Within r²SCAN, an interstitial chlorine atom (Cl<sub>i</sub>) in orthorhombic ZrO<sub>2</sub> in Pca2<sub>1</sub>, No. 29 (remark: this charge state isn't settled) is found to have a distance from the Cl atom to its nearest neighbour, Zr (charge -3) of 2.41 Å.